Relaxed structures from a DFT study of Mn substituting for Al at the coincidence interface of NiAl(110) with two sheets of graphene

They can include metastable forms and reference structures, such as a clean host or a free molecule. Learned potentials proposed many of the starting structures, and made any amorphous part.

A periodic cell (Al53C80MnNi54, net moment 4.9 μB), relaxed in r2SCAN+rVV10 with the first 58 atoms held:
188
Lattice="8.5725 0 0 0 12.1234 0 -4.1205 0 20.717" pbc="T T T"
C -2.242 1.199 15.523
C -0.816 1.199 15.523
C 2.044 1.199 15.521
C 3.47 1.199 15.521
C -2.959 2.412 15.52
C -0.099 2.412 15.523
C 1.327 2.412 15.523
C 4.187 2.412 15.52
C -2.242 3.624 15.518
C -0.817 3.624 15.521
C 2.045 3.624 15.52
C 3.47 3.624 15.517
C -2.959 4.836 15.518
C -0.098 4.836 15.52
C 1.327 4.836 15.518
C 4.188 4.836 15.517
C -2.242 6.049 15.521
C -0.816 6.049 15.519
C 2.044 6.049 15.517
C 3.47 6.049 15.518
C -2.959 7.262 15.518
C -0.098 7.261 15.52
C 1.327 7.261 15.518
C 4.188 7.262 15.517
C -2.242 8.473 15.518
C -0.817 8.473 15.521
C 2.045 8.473 15.52
C 3.47 8.473 15.517
C -2.959 9.685 15.52
C -0.099 9.686 15.523
C 1.327 9.686 15.523
C 4.187 9.686 15.52
C -2.242 10.898 15.523
C -0.816 10.898 15.523
C 2.044 10.899 15.521
C 3.47 10.899 15.521
C -2.96 12.11 15.522
C -0.098 12.11 15.523
C 1.327 12.11 15.521
C 4.188 12.11 15.52
Al -2.02 2.006 19.077
Al 0.838 2.009 19.075
Al 3.696 2.007 19.075
Al -2.019 6.049 19.073
Al 0.839 6.049 19.079
Al 3.695 6.049 19.073
Al -2.02 10.091 19.077
Al 0.838 10.088 19.075
Al 3.696 10.09 19.075
Ni -3.449 4.03 19.255
Ni -0.593 4.028 19.253
Ni 2.267 4.027 19.254
Ni -3.449 8.068 19.255
Ni -0.593 8.07 19.253
Ni 2.267 8.07 19.254
Ni -3.45 12.11 19.255
Ni -0.588 12.11 19.254
Ni 2.263 12.11 19.255
Al 4.958 4.027 0.45
Ni 0.671 2.007 0.477
Ni 3.53 2.006 0.475
Ni 6.387 2.008 0.477
Al 2.101 4.027 0.451
Al 7.816 4.028 0.451
Ni 0.673 6.049 0.47
Ni 3.529 6.049 0.472
Ni 6.387 6.049 0.47
Al 2.101 8.07 0.451
Al 4.958 8.07 0.45
Al 7.816 8.069 0.451
Ni 0.671 10.09 0.477
Ni 3.53 10.091 0.475
Ni 6.387 10.09 0.477
Al 2.1 12.11 0.454
Al 4.959 12.11 0.456
Al 7.815 12.11 0.453
Al 2.098 2.006 2.488
Al 4.962 2.006 2.489
Al 7.816 2.008 2.489
Ni 0.671 4.03 2.466
Ni 3.53 4.025 2.464
Ni 6.388 4.03 2.466
Al 2.103 6.049 2.481
Al 4.956 6.049 2.481
Al 7.816 6.049 2.481
Ni 0.671 8.068 2.466
Ni 3.53 8.072 2.464
Ni 6.388 8.067 2.466
Al 2.098 10.091 2.488
Al 4.962 10.091 2.489
Al 7.816 10.09 2.489
Ni 0.669 12.11 2.474
Ni 3.53 12.11 2.474
Ni 6.391 12.11 2.475
Ni 0.664 2.006 4.527
Ni 3.53 2.005 4.511
Ni 6.396 2.006 4.527
Al -0.757 4.029 4.497
Al 2.102 4.027 4.492
Al 4.958 4.027 4.492
Ni 0.676 6.048 4.507
Ni 3.53 6.049 4.513
Ni 6.383 6.049 4.506
Al -0.756 8.069 4.498
Al 2.102 8.071 4.492
Al 4.958 8.071 4.492
Ni 0.663 10.091 4.527
Ni 3.53 10.092 4.511
Ni 6.396 10.091 4.527
Al -0.756 12.11 4.514
Al 2.097 12.111 4.508
Al 4.963 12.11 4.508
Al 2.107 2.01 6.52
Al 4.953 2.01 6.52
Ni 0.677 4.032 6.499
Ni 3.531 4.031 6.505
Ni 6.383 4.032 6.499
Al -0.756 6.049 6.519
Al 2.099 6.049 6.525
Al 4.961 6.049 6.523
Ni 0.677 8.065 6.499
Ni 3.53 8.066 6.505
Ni 6.383 8.066 6.499
Al 2.107 10.088 6.519
Al 4.953 10.088 6.52
Ni 0.669 12.111 6.537
Ni 3.529 12.111 6.52
Ni 6.392 12.11 6.537
Al -0.756 2.006 6.567
Al -0.756 10.091 6.568
Ni 0.732 2.041 8.442
Ni 3.53 2.015 8.442
Ni 6.329 2.042 8.442
Ni 0.66 6.049 8.437
Ni 3.533 6.049 8.435
Ni 6.397 6.049 8.434
Ni 0.733 10.057 8.443
Ni 3.528 10.082 8.442
Ni 6.329 10.055 8.442
Al -0.756 4.022 8.618
Al 2.107 4.049 8.624
Al 4.954 4.046 8.629
Al 2.107 8.049 8.625
Al -0.756 8.076 8.618
Al 4.954 8.052 8.629
Al 2.098 12.111 8.64
Al 4.963 12.11 8.636
Mn -0.757 12.111 8.732
C -1.501 0.034 12.159
C 1.361 0.034 12.166
C 2.786 0.034 12.169
C 5.647 0.034 12.167
C -0.782 1.247 12.162
C 0.643 1.247 12.165
C 3.505 1.247 12.172
C 4.929 1.247 12.172
C -1.501 2.459 12.17
C 1.362 2.459 12.173
C 2.786 2.459 12.175
C 5.648 2.459 12.174
C -0.782 3.671 12.175
C 0.643 3.671 12.176
C 3.504 3.671 12.179
C 4.929 3.671 12.176
C -1.5 4.884 12.181
C 1.361 4.884 12.179
C 2.786 4.884 12.179
C 5.648 4.884 12.181
C -0.781 6.096 12.183
C 0.642 6.096 12.179
C 3.505 6.096 12.18
C 4.928 6.096 12.184
C -1.5 7.308 12.181
C 1.361 7.308 12.178
C 2.786 7.308 12.178
C 5.648 7.308 12.181
C -0.782 8.52 12.175
C 0.643 8.521 12.176
C 3.504 8.521 12.178
C 4.929 8.521 12.176
C -1.501 9.733 12.169
C 1.362 9.733 12.173
C 2.785 9.733 12.175
C 5.648 9.733 12.173
C -0.782 10.944 12.162
C 0.643 10.945 12.165
C 3.505 10.945 12.172
C 4.929 10.945 12.172

A periodic cell (Al53C80MnNi54, net moment 4.9 μB), relaxed in r2SCAN+rVV10 with the first 58 atoms held:
188
Lattice="8.5725 0 0 0 12.1234 0 -4.1205 0 20.717" pbc="T T T"
C -2.242 1.199 15.523
C -0.816 1.199 15.523
C 2.044 1.199 15.521
C 3.47 1.199 15.521
C -2.959 2.412 15.52
C -0.099 2.412 15.523
C 1.327 2.412 15.523
C 4.187 2.412 15.52
C -2.242 3.624 15.518
C -0.817 3.624 15.521
C 2.045 3.624 15.52
C 3.47 3.624 15.517
C -2.959 4.836 15.518
C -0.098 4.836 15.52
C 1.327 4.836 15.518
C 4.188 4.836 15.517
C -2.242 6.049 15.521
C -0.816 6.049 15.519
C 2.044 6.049 15.517
C 3.47 6.049 15.518
C -2.959 7.262 15.518
C -0.098 7.261 15.52
C 1.327 7.261 15.518
C 4.188 7.262 15.517
C -2.242 8.473 15.518
C -0.817 8.473 15.521
C 2.045 8.473 15.52
C 3.47 8.473 15.517
C -2.959 9.685 15.52
C -0.099 9.686 15.523
C 1.327 9.686 15.523
C 4.187 9.686 15.52
C -2.242 10.898 15.523
C -0.816 10.898 15.523
C 2.044 10.899 15.521
C 3.47 10.899 15.521
C -2.96 12.11 15.522
C -0.098 12.11 15.523
C 1.327 12.11 15.521
C 4.188 12.11 15.52
Al -2.02 2.006 19.077
Al 0.838 2.009 19.075
Al 3.696 2.007 19.075
Al -2.019 6.049 19.073
Al 0.839 6.049 19.079
Al 3.695 6.049 19.073
Al -2.02 10.091 19.077
Al 0.838 10.088 19.075
Al 3.696 10.09 19.075
Ni -3.449 4.03 19.255
Ni -0.593 4.028 19.253
Ni 2.267 4.027 19.254
Ni -3.449 8.068 19.255
Ni -0.593 8.07 19.253
Ni 2.267 8.07 19.254
Ni -3.45 12.11 19.255
Ni -0.588 12.11 19.254
Ni 2.263 12.11 19.255
Al 4.958 4.028 0.45
Al 4.958 8.069 0.45
Ni 0.671 2.005 0.475
Ni 3.53 2.007 0.477
Ni 6.386 2.007 0.477
Al 2.1 4.026 0.451
Al 7.815 4.027 0.451
Ni 0.672 6.048 0.472
Ni 3.528 6.048 0.47
Ni 6.388 6.048 0.47
Al 2.1 8.07 0.451
Al 7.815 8.07 0.451
Ni 0.671 10.091 0.475
Ni 3.53 10.089 0.477
Ni 6.386 10.089 0.477
Al 2.102 12.11 0.454
Al 4.958 12.11 0.455
Al 7.814 12.11 0.455
Al 2.103 2.005 2.488
Al 4.958 2.007 2.489
Al 7.812 2.005 2.488
Ni 0.672 4.024 2.464
Ni 3.53 4.029 2.466
Ni 6.385 4.029 2.466
Al 2.098 6.048 2.481
Al 4.958 6.048 2.481
Al 7.817 6.047 2.481
Ni 0.671 8.072 2.464
Ni 3.53 8.066 2.466
Ni 6.385 8.066 2.466
Al 2.103 10.09 2.488
Al 4.958 10.088 2.489
Al 7.812 10.09 2.488
Ni 0.671 12.109 2.473
Ni 3.532 12.109 2.475
Ni 6.383 12.109 2.475
Ni 0.671 2.003 4.511
Ni 3.538 2.004 4.527
Ni 6.378 2.004 4.527
Al -0.757 4.025 4.492
Al 2.099 4.025 4.492
Al 4.957 4.027 4.498
Ni 0.672 6.047 4.513
Ni 3.525 6.047 4.507
Ni 6.39 6.047 4.506
Al -0.757 8.069 4.492
Al 2.099 8.069 4.492
Al 4.958 8.067 4.498
Ni 0.671 10.09 4.511
Ni 3.537 10.089 4.527
Ni 6.377 10.09 4.527
Al -0.762 12.109 4.508
Al 2.104 12.109 4.508
Al 4.957 12.109 4.514
Al -0.751 2.007 6.52
Al 2.094 2.008 6.519
Ni 0.67 4.029 6.505
Ni 3.524 4.03 6.499
Ni 6.391 4.03 6.499
Al -0.759 6.047 6.523
Al 2.102 6.046 6.525
Al 4.957 6.047 6.519
Ni 0.671 8.064 6.505
Ni 3.524 8.063 6.499
Ni 6.391 8.063 6.499
Al -0.752 10.086 6.52
Al 2.094 10.086 6.52
Ni 0.672 12.108 6.52
Ni 3.532 12.108 6.537
Ni 6.382 12.108 6.537
Al 4.957 2.004 6.567
Al 4.957 10.089 6.568
Ni 0.672 2.013 8.442
Ni 3.468 2.038 8.442
Ni 6.444 2.04 8.442
Ni 0.668 6.046 8.436
Ni 3.541 6.046 8.436
Ni 6.377 6.046 8.434
Ni 0.672 10.08 8.442
Ni 3.468 10.054 8.442
Ni 6.444 10.053 8.442
Al -0.753 4.043 8.629
Al 2.095 4.046 8.624
Al 4.957 4.02 8.618
Al -0.753 8.05 8.629
Al 2.095 8.046 8.625
Al 4.957 8.073 8.618
Al -0.762 12.108 8.636
Al 2.103 12.108 8.64
Mn 4.958 12.108 8.732
C -1.553 0.014 12.168
C 1.308 0.014 12.171
C 2.733 0.014 12.167
C 5.595 0.015 12.159
C -0.835 1.227 12.174
C 0.589 1.227 12.174
C 3.451 1.228 12.167
C 4.876 1.228 12.163
C -1.554 2.439 12.174
C 1.308 2.439 12.177
C 2.732 2.439 12.175
C 5.595 2.439 12.171
C -0.835 3.652 12.178
C 0.59 3.651 12.18
C 3.451 3.651 12.178
C 4.876 3.652 12.175
C -1.554 4.864 12.182
C 1.308 4.864 12.18
C 2.733 4.864 12.179
C 5.594 4.864 12.182
C -0.835 6.076 12.185
C 0.589 6.076 12.181
C 3.452 6.076 12.18
C 4.875 6.076 12.184
C -1.553 7.288 12.182
C 1.308 7.288 12.18
C 2.733 7.288 12.179
C 5.595 7.288 12.182
C -0.835 8.501 12.178
C 0.59 8.501 12.179
C 3.451 8.501 12.178
C 4.876 8.501 12.175
C -1.554 9.713 12.174
C 1.308 9.713 12.177
C 2.732 9.713 12.175
C 5.595 9.713 12.171
C -0.835 10.925 12.174
C 0.589 10.925 12.174
C 3.451 10.925 12.167
C 4.876 10.925 12.162

A periodic cell (Al53C80MnNi54, net moment 4.9 μB), relaxed in r2SCAN+rVV10 with the first 58 atoms held:
188
Lattice="8.5725 0 0 0 12.1234 0 -4.1205 0 20.717" pbc="T T T"
C -2.242 1.199 15.523
C -0.816 1.199 15.523
C 2.044 1.199 15.521
C 3.47 1.199 15.521
C -2.959 2.412 15.52
C -0.099 2.412 15.523
C 1.327 2.412 15.523
C 4.187 2.412 15.52
C -2.242 3.624 15.518
C -0.817 3.624 15.521
C 2.045 3.624 15.52
C 3.47 3.624 15.517
C -2.959 4.836 15.518
C -0.098 4.836 15.52
C 1.327 4.836 15.518
C 4.188 4.836 15.517
C -2.242 6.049 15.521
C -0.816 6.049 15.519
C 2.044 6.049 15.517
C 3.47 6.049 15.518
C -2.959 7.262 15.518
C -0.098 7.261 15.52
C 1.327 7.261 15.518
C 4.188 7.262 15.517
C -2.242 8.473 15.518
C -0.817 8.473 15.521
C 2.045 8.473 15.52
C 3.47 8.473 15.517
C -2.959 9.685 15.52
C -0.099 9.686 15.523
C 1.327 9.686 15.523
C 4.187 9.686 15.52
C -2.242 10.898 15.523
C -0.816 10.898 15.523
C 2.044 10.899 15.521
C 3.47 10.899 15.521
C -2.96 12.11 15.522
C -0.098 12.11 15.523
C 1.327 12.11 15.521
C 4.188 12.11 15.52
Al -2.02 2.006 19.077
Al 0.838 2.009 19.075
Al 3.696 2.007 19.075
Al -2.019 6.049 19.073
Al 0.839 6.049 19.079
Al 3.695 6.049 19.073
Al -2.02 10.091 19.077
Al 0.838 10.088 19.075
Al 3.696 10.09 19.075
Ni -3.449 4.03 19.255
Ni -0.593 4.028 19.253
Ni 2.267 4.027 19.254
Ni -3.449 8.068 19.255
Ni -0.593 8.07 19.253
Ni 2.267 8.07 19.254
Ni -3.45 12.11 19.255
Ni -0.588 12.11 19.254
Ni 2.263 12.11 19.255
Ni 0.672 2.007 0.476
Ni 3.529 2.008 0.477
Ni 6.387 2.006 0.475
Al 2.101 4.028 0.451
Al 4.958 4.027 0.45
Al 7.816 4.027 0.451
Ni 0.671 6.049 0.47
Ni 3.529 6.049 0.47
Ni 6.388 6.049 0.472
Al 2.101 8.069 0.451
Al 4.958 8.07 0.45
Al 7.816 8.07 0.451
Ni 0.672 10.09 0.477
Ni 3.529 10.09 0.477
Ni 6.387 10.091 0.475
Al 2.101 12.11 0.453
Al 4.957 12.11 0.456
Al 7.816 12.11 0.454
Al 2.1 2.008 2.489
Al 4.955 2.006 2.489
Al 7.818 2.006 2.488
Ni 0.673 4.03 2.466
Ni 3.528 4.03 2.466
Ni 6.387 4.025 2.464
Al 2.1 6.049 2.481
Al 4.96 6.049 2.481
Al 7.814 6.049 2.481
Ni 0.673 8.067 2.466
Ni 3.528 8.067 2.466
Ni 6.387 8.072 2.464
Al 2.1 10.09 2.489
Al 4.955 10.091 2.489
Al 7.818 10.091 2.488
Ni 0.675 12.11 2.474
Ni 3.526 12.11 2.475
Ni 6.387 12.11 2.474
Ni 0.68 2.006 4.527
Ni 3.521 2.006 4.527
Ni 6.387 2.005 4.511
Al -0.758 4.027 4.492
Al 2.1 4.029 4.498
Al 4.959 4.027 4.492
Ni 0.668 6.049 4.507
Ni 3.533 6.048 4.507
Ni 6.387 6.049 4.513
Al -0.758 8.071 4.492
Al 2.101 8.069 4.498
Al 4.959 8.071 4.492
Ni 0.68 10.091 4.527
Ni 3.52 10.091 4.527
Ni 6.387 10.092 4.511
Al -0.752 12.11 4.508
Al 2.1 12.11 4.514
Al 4.954 12.11 4.508
Al -0.762 2.009 6.52
Al 4.964 2.01 6.52
Ni 0.666 4.032 6.499
Ni 3.534 4.032 6.499
Ni 6.387 4.031 6.506
Al -0.755 6.049 6.524
Al 2.1 6.049 6.521
Al 4.956 6.049 6.524
Ni 0.667 8.065 6.499
Ni 3.535 8.065 6.499
Ni 6.387 8.066 6.506
Al -0.762 10.088 6.52
Al 4.963 10.088 6.52
Ni 0.676 12.11 6.537
Ni 3.525 12.111 6.537
Ni 6.387 12.11 6.52
Al 2.1 2.006 6.567
Al 2.101 10.091 6.566
Ni 0.615 2.04 8.442
Ni 3.586 2.04 8.442
Ni 6.387 2.018 8.441
Ni 0.678 6.049 8.437
Ni 3.523 6.049 8.437
Ni 6.387 6.049 8.434
Ni 0.615 10.057 8.442
Ni 3.587 10.057 8.442
Ni 6.386 10.08 8.441
Al -0.762 4.046 8.629
Al 2.101 4.025 8.614
Al 4.963 4.046 8.63
Al -0.762 8.052 8.629
Al 2.101 8.073 8.614
Al 4.963 8.052 8.629
Al -0.755 12.11 8.636
Al 4.956 12.111 8.638
Mn 2.101 12.111 8.735
C -0.837 1.208 12.181
C 0.587 1.208 12.174
C 3.45 1.208 12.174
C 4.874 1.208 12.18
C -1.556 2.419 12.183
C 1.306 2.42 12.18
C 2.73 2.42 12.179
C 5.593 2.419 12.184
C -0.837 3.632 12.183
C 0.587 3.632 12.183
C 3.449 3.632 12.183
C 4.874 3.632 12.182
C -1.556 4.845 12.186
C 1.306 4.845 12.183
C 2.73 4.845 12.183
C 5.592 4.845 12.186
C -0.837 6.057 12.187
C 0.587 6.057 12.183
C 3.45 6.057 12.183
C 4.873 6.057 12.187
C -1.556 7.268 12.185
C 1.306 7.269 12.182
C 2.73 7.269 12.182
C 5.592 7.268 12.185
C -0.837 8.481 12.182
C 0.587 8.481 12.182
C 3.449 8.481 12.182
C 4.874 8.481 12.181
C -1.556 9.694 12.182
C 1.306 9.694 12.178
C 2.73 9.694 12.178
C 5.593 9.694 12.182
C -0.837 10.905 12.18
C 0.587 10.905 12.173
C 3.45 10.905 12.173
C 4.874 10.905 12.179
C -1.556 12.118 12.18
C 1.305 12.118 12.166
C 2.731 12.118 12.165
C 5.592 12.118 12.18

A periodic cell (Al53C80MnNi54, net moment 4.9 μB), relaxed in r2SCAN+rVV10 with the first 58 atoms held:
188
Lattice="8.5725 0 0 0 12.1234 0 -4.1205 0 20.717" pbc="T T T"
C -2.242 1.199 15.523
C -0.816 1.199 15.523
C 2.044 1.199 15.521
C 3.47 1.199 15.521
C -2.959 2.412 15.52
C -0.099 2.412 15.523
C 1.327 2.412 15.523
C 4.187 2.412 15.52
C -2.242 3.624 15.518
C -0.817 3.624 15.521
C 2.045 3.624 15.52
C 3.47 3.624 15.517
C -2.959 4.836 15.518
C -0.098 4.836 15.52
C 1.327 4.836 15.518
C 4.188 4.836 15.517
C -2.242 6.049 15.521
C -0.816 6.049 15.519
C 2.044 6.049 15.517
C 3.47 6.049 15.518
C -2.959 7.262 15.518
C -0.098 7.261 15.52
C 1.327 7.261 15.518
C 4.188 7.262 15.517
C -2.242 8.473 15.518
C -0.817 8.473 15.521
C 2.045 8.473 15.52
C 3.47 8.473 15.517
C -2.959 9.685 15.52
C -0.099 9.686 15.523
C 1.327 9.686 15.523
C 4.187 9.686 15.52
C -2.242 10.898 15.523
C -0.816 10.898 15.523
C 2.044 10.899 15.521
C 3.47 10.899 15.521
C -2.96 12.11 15.522
C -0.098 12.11 15.523
C 1.327 12.11 15.521
C 4.188 12.11 15.52
Al -2.02 2.006 19.077
Al 0.838 2.009 19.075
Al 3.696 2.007 19.075
Al -2.019 6.049 19.073
Al 0.839 6.049 19.079
Al 3.695 6.049 19.073
Al -2.02 10.091 19.077
Al 0.838 10.088 19.075
Al 3.696 10.09 19.075
Ni -3.449 4.03 19.255
Ni -0.593 4.028 19.253
Ni 2.267 4.027 19.254
Ni -3.449 8.068 19.255
Ni -0.593 8.07 19.253
Ni 2.267 8.07 19.254
Ni -3.45 12.11 19.255
Ni -0.588 12.11 19.254
Ni 2.263 12.11 19.255
Al 4.958 8.068 0.45
Ni 0.671 2.007 0.476
Ni 3.53 2.009 0.475
Ni 6.387 2.008 0.477
Al 2.1 4.028 0.454
Al 4.958 4.029 0.454
Al 7.815 4.028 0.453
Ni 0.671 6.049 0.476
Ni 3.528 6.047 0.475
Ni 6.388 6.049 0.476
Al 2.101 8.069 0.451
Al 7.815 8.069 0.451
Ni 0.672 10.09 0.47
Ni 3.53 10.09 0.473
Ni 6.386 10.09 0.47
Al 2.101 12.112 0.45
Al 4.958 12.112 0.452
Al 7.815 12.111 0.451
Al 2.097 2.01 2.488
Al 4.961 2.01 2.488
Al 7.815 2.008 2.489
Ni 0.668 4.029 2.474
Ni 3.529 4.029 2.473
Ni 6.39 4.029 2.474
Al 2.097 6.048 2.488
Al 4.961 6.048 2.488
Al 7.816 6.05 2.489
Ni 0.671 8.072 2.466
Ni 3.529 8.067 2.464
Ni 6.388 8.072 2.466
Al 2.102 10.091 2.481
Al 4.956 10.091 2.481
Al 7.815 10.091 2.481
Ni 0.67 12.109 2.466
Ni 3.529 12.114 2.464
Ni 6.388 12.109 2.466
Ni 0.663 2.011 4.527
Ni 3.529 2.012 4.511
Ni 6.395 2.01 4.527
Al -0.757 4.03 4.513
Al 2.096 4.03 4.508
Al 4.962 4.029 4.507
Ni 0.663 6.049 4.526
Ni 3.529 6.048 4.511
Ni 6.395 6.049 4.526
Al -0.757 8.071 4.497
Al 2.101 8.069 4.492
Al 4.957 8.069 4.492
Ni 0.675 10.091 4.507
Ni 3.529 10.091 4.513
Ni 6.383 10.092 4.507
Al -0.757 12.111 4.498
Al 2.101 12.113 4.492
Al 4.957 12.114 4.492
Al 2.106 2.008 6.52
Al 4.952 2.007 6.52
Ni 0.667 4.03 6.537
Ni 3.53 4.03 6.519
Ni 6.391 4.03 6.537
Al 2.106 6.052 6.521
Al 4.952 6.052 6.519
Ni 0.676 8.075 6.498
Ni 3.529 8.074 6.505
Ni 6.382 8.075 6.499
Al -0.757 10.092 6.52
Al 2.098 10.092 6.524
Al 4.959 10.092 6.524
Ni 0.677 12.108 6.499
Ni 3.528 12.109 6.506
Ni 6.382 12.108 6.499
Al -0.757 2.011 6.567
Al -0.757 6.049 6.566
Ni 0.73 1.976 8.443
Ni 3.528 2 8.442
Ni 6.328 1.977 8.441
Ni 0.727 6.085 8.442
Ni 3.532 6.059 8.442
Ni 6.328 6.084 8.44
Ni 0.665 10.092 8.436
Ni 3.527 10.092 8.435
Ni 6.395 10.091 8.435
Al 2.097 4.032 8.633
Al 4.961 4.029 8.639
Al -0.757 8.067 8.617
Al 2.106 8.088 8.625
Al 4.953 8.091 8.629
Al -0.759 12.117 8.615
Al 2.105 12.095 8.63
Al 4.954 12.094 8.627
Mn -0.758 4.029 8.734
C -1.563 0.088 12.182
C 1.298 0.088 12.18
C 2.723 0.088 12.179
C 5.585 0.088 12.182
C -0.844 1.3 12.175
C 0.58 1.301 12.175
C 3.442 1.301 12.178
C 4.866 1.301 12.179
C -1.564 2.512 12.165
C 1.299 2.512 12.171
C 2.723 2.512 12.174
C 5.585 2.512 12.172
C -0.845 3.725 12.155
C 0.581 3.725 12.162
C 3.441 3.725 12.172
C 4.866 3.725 12.169
C -1.564 4.939 12.161
C 1.299 4.938 12.168
C 2.723 4.938 12.171
C 5.584 4.938 12.169
C 4.866 6.15 12.176
C -0.844 6.15 12.171
C 0.58 6.15 12.17
C 3.442 6.15 12.174
C -1.563 7.362 12.177
C 1.299 7.362 12.177
C 2.723 7.362 12.177
C 5.585 7.362 12.178
C -0.845 8.575 12.181
C 0.58 8.575 12.181
C 3.442 8.575 12.182
C 4.866 8.575 12.181
C -1.564 9.787 12.184
C 1.299 9.787 12.184
C 2.723 9.787 12.185
C 5.585 9.787 12.185
C -0.844 10.999 12.185
C 0.58 10.999 12.183
C 3.442 10.999 12.184
C 4.866 10.999 12.185

A slab (Al53C80MnNi54, net moment 4.7 μB), relaxed in r2SCAN+rVV10 with the first 58 atoms held:
188
Lattice="8.5725 0 0 0 12.1234 0 0 0 30.2" pbc="T T F"
C 2.044 1.199 9.864
C 3.47 1.199 9.864
C 6.331 1.199 9.865
C 7.757 1.199 9.866
C 1.327 2.412 9.865
C 4.187 2.412 9.863
C 5.614 2.412 9.862
C 8.474 2.412 9.865
C 2.045 3.624 9.863
C 3.47 3.624 9.86
C 6.331 3.624 9.861
C 7.756 3.624 9.864
C 1.327 4.836 9.861
C 4.188 4.836 9.86
C 5.614 4.836 9.861
C 8.475 4.836 9.862
C 2.044 6.049 9.86
C 3.47 6.049 9.861
C 6.331 6.049 9.863
C 7.757 6.049 9.862
C 1.327 7.261 9.861
C 4.188 7.262 9.86
C 5.614 7.262 9.861
C 8.475 7.261 9.862
C 2.045 8.473 9.863
C 3.47 8.473 9.86
C 6.331 8.473 9.861
C 7.756 8.473 9.864
C 1.327 9.686 9.865
C 4.187 9.686 9.863
C 5.614 9.685 9.862
C 8.474 9.686 9.865
C 2.044 10.899 9.864
C 3.47 10.899 9.864
C 6.331 10.898 9.865
C 7.757 10.898 9.866
C 1.327 12.11 9.864
C 4.188 12.11 9.863
C 5.613 12.11 9.865
C 8.475 12.11 9.866
Al 0.838 2.009 13.417
Al 3.696 2.007 13.418
Al 6.553 2.006 13.42
Al 0.839 6.049 13.422
Al 3.695 6.049 13.416
Al 6.554 6.049 13.416
Al 0.838 10.088 13.417
Al 3.696 10.09 13.418
Al 6.553 10.091 13.42
Ni 2.267 4.027 13.597
Ni 5.124 4.03 13.598
Ni 7.98 4.028 13.596
Ni 2.267 8.07 13.597
Ni 5.124 8.068 13.598
Ni 7.98 8.07 13.596
Ni 2.263 12.11 13.598
Ni 5.123 12.11 13.597
Ni 7.985 12.11 13.596
C 0.667 1.152 6.492
C 3.529 1.153 6.492
C 4.954 1.152 6.492
C 7.815 1.153 6.492
C 1.386 2.365 6.491
C 2.811 2.365 6.491
C 5.672 2.365 6.491
C 7.097 2.365 6.491
C 0.667 3.577 6.491
C 3.529 3.577 6.49
C 4.954 3.577 6.49
C 7.815 3.577 6.491
C 1.386 4.79 6.49
C 2.811 4.789 6.49
C 5.672 4.79 6.49
C 7.097 4.789 6.49
C 0.667 6.002 6.49
C 3.529 6.002 6.49
C 4.954 6.002 6.49
C 7.815 6.002 6.49
C 1.386 7.214 6.49
C 2.81 7.214 6.49
C 5.672 7.214 6.49
C 7.097 7.214 6.49
C 0.667 8.426 6.491
C 3.529 8.427 6.49
C 4.954 8.426 6.49
C 7.815 8.427 6.491
C 1.386 9.639 6.491
C 2.811 9.639 6.491
C 5.672 9.639 6.491
C 7.097 9.639 6.491
C 0.667 10.851 6.492
C 3.529 10.851 6.492
C 4.954 10.851 6.492
C 7.815 10.851 6.492
C 1.386 12.064 6.492
C 2.811 12.063 6.492
C 5.672 12.064 6.492
C 7.097 12.063 6.492
Ni 2.265 2.007 15.535
Ni 5.123 2.007 15.533
Ni 7.983 2.007 15.535
Al 0.837 4.028 15.511
Al 3.695 4.028 15.512
Al 6.553 4.028 15.512
Ni 2.266 6.049 15.535
Ni 5.124 6.049 15.533
Ni 7.981 6.049 15.535
Al 0.837 8.069 15.512
Al 3.694 8.068 15.511
Al 6.554 8.069 15.511
Ni 2.266 10.089 15.531
Ni 5.124 10.09 15.532
Ni 7.982 10.089 15.531
Al 0.837 12.11 15.513
Al 3.693 12.111 15.511
Al 6.554 12.111 15.51
Al 0.838 2.004 17.547
Al 3.694 2.008 17.544
Al 6.553 2.008 17.544
Ni 2.265 4.028 17.526
Ni 5.124 4.027 17.526
Ni 7.983 4.028 17.526
Al 3.694 6.048 17.544
Al 6.553 6.047 17.544
Al 0.837 6.051 17.547
Ni 2.265 8.07 17.529
Ni 5.124 8.066 17.521
Ni 7.983 8.07 17.529
Al 0.838 10.089 17.543
Al 3.699 10.089 17.54
Al 6.549 10.09 17.54
Ni 2.265 12.109 17.53
Ni 5.123 12.113 17.521
Ni 7.982 12.108 17.529
Ni 2.265 2.005 19.572
Ni 5.123 2.012 19.571
Ni 7.983 2.006 19.571
Al 0.837 4.027 19.555
Al 3.692 4.027 19.555
Al 6.555 4.027 19.555
Ni 2.265 6.049 19.571
Ni 5.124 6.043 19.571
Ni 7.983 6.049 19.572
Al 0.837 8.084 19.574
Al 3.7 8.065 19.553
Al 6.548 8.066 19.553
Ni 2.284 10.088 19.554
Ni 5.124 10.089 19.573
Ni 7.963 10.09 19.554
Al 0.837 12.094 19.574
Al 3.7 12.112 19.553
Al 6.548 12.113 19.553
Ni 2.287 0.003 21.572
Ni 7.96 0.003 21.572
Al 0.837 2.01 21.585
Al 3.698 2.011 21.586
Al 6.55 2.01 21.585
Ni 2.266 4.027 21.568
Ni 5.124 4.027 21.569
Ni 7.982 4.027 21.568
Al 0.838 6.044 21.585
Al 3.698 6.044 21.585
Al 6.55 6.043 21.586
Ni 2.287 8.052 21.572
Ni 5.124 8.068 21.572
Ni 7.96 8.051 21.572
Mn 0.837 10.089 21.6
Al 3.686 10.089 21.584
Al 6.562 10.089 21.584
Ni 5.123 12.11 21.572
Ni 2.266 2.009 23.497
Ni 5.124 2.013 23.499
Ni 7.981 2.009 23.497
Ni 2.267 6.045 23.497
Ni 5.124 6.042 23.499
Ni 7.981 6.045 23.497
Ni 2.299 10.089 23.521
Ni 5.124 10.089 23.5
Ni 7.948 10.088 23.521
Al 0.837 4.027 23.696
Al 3.694 4.027 23.693
Al 6.554 4.027 23.693
Al 0.838 8.072 23.657
Al 3.7 8.06 23.699
Al 6.547 8.06 23.7
Al 0.837 12.106 23.657
Al 3.7 12.118 23.7
Al 6.547 12.117 23.699
